MgInZr<sub>8</sub>Ag<sub>2</sub> [I4/mmm], lattice fixed to that of MgInZr<sub>8</sub>Cu<sub>2</sub> by r2SCAN+SOC -> density of states within about 0.4 eV of the Fermi level 0.774 states/eV per atom
Ba<sub>2</sub>CuZn [R3m] by HSE06+D3(BJ) -> density of states within about 0.2 eV of the Fermi level 0.742 states/eV per atom, mean Fermi velocity 4.322 10⁵ m/s
Mo<sub>3</sub>V [Cmcm] by MACE-MPA-0 (machine-learned potential) -> bulk modulus 294 GPa
CoPtF<sub>6</sub> [R-3], +1.6% (10-10) biaxial strain, out-of-plane dimension fixed by r²SCAN -> magnetic moment 0.38 μB per atom
Sn<sub>4</sub>CdSe<sub>5</sub> [I4/m] by r²SCAN -> formation energy -0.44 eV per atom
ordered CrS<sub>1.5</sub>Se<sub>0.5</sub> [P3m1], P = 4 GPa by HSE06+D3(BJ) -> calculated band gap 0.50 eV
CsGaSe2 [C2/c], at 0.5 GPa by HSE06 -> calculated band gap 3.58 eV
Ba3SiO5 [I4/mcm] by r²SCAN -> lowest optical phonon at the zone centre (negative if imaginary) 43.15 cm⁻¹, mean electronic relative permittivity 3.554, long-wavelength refractive index (mean over directions) 1.885, birefringence (extraordinary less ordinary index) -0.011
InB<sub>5</sub>P<sub>4</sub>As<sub>2</sub> [P3m1] by GFN1-xTB (tight binding) -> lowest optical phonon at the zone centre (negative if imaginary) 22.26 cm⁻¹
SrHfAu2 [P4/mmm], on the lattice of SrHfPd2 by SevenNet-l3i5 (machine-learned potential) (remark: without LO-TO splitting) -> highest zone-center phonon 154 cm⁻¹
black orthorhombic caesium lead iodide, under uniaxial strain of -2.4% in the [100] direction, other dimensions fixed by HSE06 -> mean distance to the nearest neighbour 3.327 Å, shortest distance from Cs to its first shell of neighbours 3.927 Å, longest distance from Cs to its first shell of neighbours 4.265 Å
PtSnO [P3m1] by vdW-DF3-opt2 -> density of states within about 0.2 eV of the Fermi level 0.356 states/eV per atom, mean Fermi velocity 3.478 10⁵ m/s
BaAg2SnS2Se2 [C2], +1% biaxial strain in the (001) plane by DD-PBE0 -> calculated smallest direct gap 1.867 eV
Ge<sub>3</sub>SeTe<sub>2</sub> [C2/c] by r²SCAN -> density 6.071 g/cm³, mean distance to the nearest neighbour 2.864 Å, lattice constant a 7.153 Å, lattice constant b 12.48 Å, lattice constant c 7.178 Å, β of the conventional cell 109.5 °
YScZn2 [P4/mmm] by PET-MAD-S 1.6 (machine-learned potential) -> lowest optical phonon at the zone centre (negative if imaginary) 107.0 cm⁻¹
Ca<sub>2</sub>PtAuN [P4/mmm] by r²SCAN -> volume 19.2 Å³ per atom
TaTiSi [Fmmm] by GGA-PBEsol -> volume 15.5 Å³ per atom
ordered Mg<sub>0.2</sub>Zn<sub>0.8</sub>Se [I-4] by GGA-PBEsol -> lowest optical phonon at the zone centre (negative if imaginary) 72.22 cm⁻¹, mean electronic relative permittivity 6.763, long-wavelength refractive index (mean over directions) 2.600, birefringence (extraordinary less ordinary index) -0.002
chromium disulfide [Pa-3] by LDA -> magnetic moment 0.69 μB per atom
BiSeO [I4/mmm], under uniaxial strain of +2% in the [001] direction, other dimensions fixed by r2SCAN0 -> calculated smallest direct gap 2.079 eV
BeAlGaTe3Se [P1] by HSE06 -> volume 27.2 Å³ per atom
CdBe<sub>2</sub>S<sub>3</sub> [I-4m2] by GGA-PBEsol -> shear modulus (Hill average) 39.53 GPa, Young's modulus (Hill average) 102.3 GPa, elastic constant C11 141.2 GPa, elastic constant C12 34.03 GPa, elastic constant C13 65.30 GPa
MoPt<sub>4</sub> [I4/m] by r²SCAN -> lattice constant a 6.236 Å, lattice constant c 3.905 Å, density 19.16 g/cm³, mean distance to the nearest neighbour 2.743 Å, shortest distance from Mo to its first shell of neighbours 2.757 Å, longest distance from Mo to its first shell of neighbours 2.789 Å
zinc(II) oxide [P3m1], +2.4% (0001) biaxial strain, out-of-plane dimension fixed by GGA-PBEsol -> energy relative to the unstrained cell 13.35 meV/atom, mean in-plane stress, positive in tension 7.229 GPa